Calculated properties

Crystal  Symmetry  System  Method  Remark  Result  experiment
orthorhombic ScTaGaAl (110)  Pmm2  4.7 Å thick  PBE  -  mean density of states in a window of roughly ±0.2 eV centred on E_F 0.976 states/eV per atom  -
TiTaAl4  Amm2  (010) surface, 7.9 Å film  optB88-vdW  -  mean density of states in a window of roughly ±0.2 eV centred on E_F 0.523 states/eV per atom  -
rhombohedral CdSnTe2 (11-20)  R-3m  6.7 Å thick  optB86b-vdW  -  mean density of states in a window of roughly ±0.2 eV centred on E_F 0.343 states/eV per atom  -
rock-salt InN (001)  Fm-3m  11.6 Å thick  PW91  doubtful  mean density of states in a window of roughly ±0.2 eV centred on E_F 0.069 states/eV per atom  -
Cu2AlN2I  I-4m2  (100) surface, 7.6 Å film  PBE  -  mean density of states in a window of roughly ±0.2 eV centred on E_F 0.650 states/eV per atom  -
monoclinic PdNiSi2 (001)  P2_1  9.3 Å thick  r2SCAN  -  mean density of states in a window of roughly ±0.2 eV centred on E_F 0.304 states/eV per atom  -
rhombohedral RhCo (10-10)  R-3m  5.3 Å thick  PBE  -  mean density of states in a window of roughly ±0.2 eV centred on E_F 1.545 states/eV per atom; DOS spin polarization near E_F -37.64 %; largest atomic spin magnetic moment 2.032 Bohr magnetons  -
CsCl-type RuSi (110)  Pm-3m  8.3 Å thick  PBEsol  -  mean density of states in a window of roughly ±0.2 eV centred on E_F 0.436 states/eV per atom  -
Ir4ZnAlB4  C2/m  (110) surface, 11.3 Å film  PBE  -  mean density of states in a window of roughly ±0.2 eV centred on E_F 0.478 states/eV per atom  -
trigonal AgNiSn2 (10-10)  P-3m1  10.8 Å thick  PBE  doubtful: the k-mesh, or the interpolation on it, may be too coarse  mean density of states in a window of roughly ±0.2 eV centred on E_F 0.632 states/eV per atom  -
MnGa  -  film, in (110) orientation,, film thickness ~9 Å, {100}-oriented with respect to the parent cubic axes, Al in place of the outermost Ga  PBEsol  -  mean density of states in a window of roughly ±0.2 eV centred on E_F 0.649 states/eV per atom; DOS spin polarization near E_F -2.76 %; largest atomic spin magnetic moment 2.520 Bohr magnetons  -
orthorhombic FeB4 (010)  -  10.5 Å thick  LDA  doubtful  mean density of states in a window of roughly ±0.2 eV centred on E_F 0.265 states/eV per atom  -
AlB2-type NbB2  P6/mmm  -  LDA  -  mean density of states in a window of roughly ±0.2 eV centred on E_F 0.343 states/eV per atom; Fermi-surface average of v_F 8.162 10⁵ m/s  -
orthorhombic CoFe  Cmmm  -  PBEsol  -  mean density of states in a window of roughly ±0.2 eV centred on E_F 0.907 states/eV per atom; Fermi-surface average of v_F 3.456 10⁵ m/s; DOS spin polarization near E_F -64.21 %; largest atomic spin magnetic moment 2.520 Bohr magnetons  Fe0.5Co0.5 (alloy): ordered moment = 2.9 μB (for Fe, neutron diffraction)
tetragonal CoPdGe (100)  P4/nmm  7.1 Å thick  optB88-vdW  -  mean density of states in a window of roughly ±0.2 eV centred on E_F 1.067 states/eV per atom; DOS spin polarization near E_F -57.67 %; largest atomic spin magnetic moment 0.979 Bohr magnetons  -
cubic LiAg2Cd (110)  Fm-3m  4.6 Å thick  PBEsol  doubtful  mean density of states in a window of roughly ±0.2 eV centred on E_F 0.368 states/eV per atom  -
trigonal TaNbN2 (10-10)  P-3m1  7.5 Å thick  PBE  -  mean density of states in a window of roughly ±0.2 eV centred on E_F 0.456 states/eV per atom  -
orthorhombic BaSrPt2Sb6 (110)  Amm2  5.3 Å thick  PBE  doubtful  mean density of states in a window of roughly ±0.2 eV centred on E_F 0.123 states/eV per atom  -
hexagonal Sr3CrN3 (0001)  P6_3/m  7.9 Å thick  PBEsol  doubtful  mean density of states in a window of roughly ±0.2 eV centred on E_F 0.334 states/eV per atom  -
orthorhombic CSi2 (110)  Imma  7.6 Å thick  PBE  -  mean density of states in a window of roughly ±0.2 eV centred on E_F 0.203 states/eV per atom  -
rhombohedral TiMoC2 (11-20)  R-3m  6.1 Å thick  LDA  -  mean density of states in a window of roughly ±0.2 eV centred on E_F 0.532 states/eV per atom  -
hcp La (10-10)  P6_3/mmc  15.9 Å thick  LDA  doubtful: the k-mesh, or the interpolation on it, may be too coarse  mean density of states in a window of roughly ±0.2 eV centred on E_F 1.787 states/eV per atom  -
monoclinic HfTaSe4  P2/m  2D sheet, 2 ML  PBE+D3(BJ)  doubtful  mean density of states in a window of roughly ±0.2 eV centred on E_F 0.386 states/eV per atom  -
monoclinic Au9HgSn2 (100)  C2  8.8 Å thick  r2SCAN  -  mean density of states in a window of roughly ±0.2 eV centred on E_F 0.291 states/eV per atom  -